Computed values

Within transition-state theory with Eckart tunneling on ωB97M-V//ωB97X-D3(BJ), the gas-phase oxidative addition WCp2 + Cl2 → WCp2Cl2 (remark: this method missed its lab check on rates; needs a change of spin, so may be far slower; overstated, as the saddle lies below the reactants; may be far slower at low pressure; strong spin-orbit coupling is left out) is found to have a log10 of the per-collision reaction probability at 100 °C for the triplet pathway in the high-pressure limit of -1.7, a log10 of the per-collision reaction probability at 200 °C for the triplet pathway in the high-pressure limit of -2.0, a log10 of the per-collision reaction probability at 300 °C for the triplet pathway in the high-pressure limit of -2.2 and a log10 of the per-collision reaction probability at 400 °C for the triplet pathway in the high-pressure limit of -2.4.